* Ruddlesden–Popper Zr2Ba3O7, Al in an interstitial position: r²SCAN (remark: may include the filling of a band) binding energy (BE) of one additional Al atom -5.00 eV, voltage for inserting one aluminum atom -1.67 V
* corundum (alumina), native Al interstitial: r²SCAN (remark: may include the filling of a band) binding energy (BE) of one additional Al atom -11.67 eV, voltage for inserting one aluminum atom -3.89 V